crystal	space group	system	theory	PBEsol energy relative to the lower-energy structure in its trial report [meV/atom]
Ba2CrPaO6	P4/mbm	compare: structure	PBEsol against the same structure	43
KPbIF2	I4mm	compare: structure	PBEsol against the same structure	4
KNi2P2	I4/mmm	compare: structure	PBEsol against the same structure	42
LuAuGe	F-43m	compare: structure	PBEsol against the same structure	73